DFT results

crystal, symmetry, system, theory, remark, result
gamma-Si3N4, Fd-3m, "neutral Si vacancy (4-fold site), 28-atom cell", PBE0, -, computed HOMO-LUMO gap 2.696 eV
WC-type NbN, P-6m2, "(11-20) surface, 14.8 Å film", PBE, -, E_surf 2.9 J/m^2
monoclinic Re1 S4 Ta1, Pm, "isolated sheet, 3 layers", PBE+D3(BJ), doubtful, EA 4.5 eV
In2Al2P3Sb, Pm, "As substituting for P (site 2 of 3), 1 in 12", PBEsol, -, computed max. energy gap near E_F 0.671 eV; computed HOMO-LUMO gap 0.671 eV